Calculated properties

[r²SCAN] L12 ZrIr3 in Pm-3m (remark: not checked against measurements): total Fermi surface area, summed over both spins = 36.4 Å⁻², average Fermi velocity = 6.71 ×10⁵ m/s, g(EF), electronic density of states per atom at the Fermi level = 0.605 states/(eV atom)
[transition-state theory on optB88-vdW//r2SCAN+rVV10 (no better than guessing on published processes)] bare Mo(110) surface versus the β-Si3N4(0001) surface with 6.0 OH per nm² and 6.0 NH per nm², initial uptake of tricarbonyl(cycloheptatriene)molybdenum with no inhibitor, precursor at 10 Pa (remark: r2SCAN+rVV10 missed its lab check on sticking probabilities; first steps on ideal surfaces, not a film's selectivity; the limits are for a further step that takes 1 s or no time; the slab has a lower form; this approach missed its lab check on selectivity; uptake on Mo(110) may be too high; uptake on hydroxylated Si3N4 may be too high): lower end of the estimated range of log10 of the Mo(110) versus hydroxylated Si3N4 uptake-rate ratio at 150 °C = 10.8, lower end of the estimated range of log10 of the Mo(110) versus hydroxylated Si3N4 uptake-rate ratio at 250 °C = 10.0, lower end of the estimated range of log10 of the Mo(110) versus hydroxylated Si3N4 uptake-rate ratio at 350 °C = 9.4, upper bound of log10 of the Mo(110)-to-hydroxylated-Si3N4 uptake-rate ratio at 150 °C = 11.8, upper bound of log10 of the Mo(110)-to-hydroxylated-Si3N4 uptake-rate ratio at 250 °C = 11.8, upper bound of log10 of the Mo(110)-to-hydroxylated-Si3N4 uptake-rate ratio at 350 °C = 10.8
[optB88-vdW//rev-vdW-DF2] CH3NCH2* + O* → CH3NCH* + OH* step on the (111) surface of Mo (remark: the same calculation in rev-vdW-DF2 missed its lab check): activation energy relative to the separately adsorbed reactants = 1.06 eV
[PBEsol ΔSCF on r2SCAN+rVV10 geometries] bare m-HfO2(-111) surface, S atom (in C2H5S; bonded to C, and to Hf of the surface; accepting an H bond from O) of reacted EtSH (split into C2H5S (on Hf) and H (on O)), coverage 0.76 per nm² (remark: its lab check passed, but had no case like this; other products may be lower): S 2p3/2 binding energy (referenced to the vacuum level of the adsorbate-free surface, calibrated to one measured line) = 166.63 eV